{"compound": "amorphous InGaZnO4 (cooled at 270 K/ps)", "system": "O atom (bonded to 1 In, 1 Ga and 1 Zn; to 1 In, 1 Ga and 2 Zn without the defect; 3.05 Å from the defect) at an O vacancy (charge +2; the missing O was bonded to 1 In and 2 Zn; nearest metals Zn at 1.9 Å, Zn at 2.3 Å, In at 2.4 Å, Zn at 3.3 Å and In at 3.3 Å)", "method": "r2SCAN meta-GGA", "remark": "not checked against measurements; a learned potential made the glass; without the cell's charged background, about 0.2 eV higher per unit of positive charge; with the core hole its sign may differ", "initial-state ΔBE(O 1s) vs. the O mean in the defect-free film [eV]": 0.22, "initial-state ΔBE(O 1s) vs. the same atom without the defect [eV]": -0.01}